First-principles data

r2SCAN on HSE06 geometries run on monoclinic ZrO2, Ga_Zr-Ge_Zr, charge 0, spin 1/2, about C1 symmetry, nucleus: Zr with 7 O at 2.02 to 2.37 Å, 2.37 Å from the atom with the most spin (remark: a lower, rearranged state exists; the isotropic part is numerically unsure by about 3 MHz; the isotropic part lacks core polarization; in a test radical the isotropic part was over 25% off the all-electron value) finished: isotropic hyperfine parameter a for zirconium-91 = -5.29 MHz
DD-PBE0 on HSE06 geometries run on polar orthorhombic HfO2 in Pca21, Zr_Hf-O_i, charge -1, spin 1/2, about C1 symmetry, nucleus: Zr with 8 O at 2.05 to 2.32 Å, part of the defect, 4.3 Å from the atom with the most spin (remark: this charge is never the stable one; the isotropic part is numerically unsure by about 3 MHz; the electron may be partly the host's own; the isotropic part lacks core polarization) finished: isotropic hyperfine parameter a for zirconium-91 = -8.73 MHz